Calculated properties

Compound & Space group & Method & Bulk modulus [GPa] \\
\hline
Sr$_{2}$Ag$_{2}$Ge & C2/c & r2SCAN & 46 \\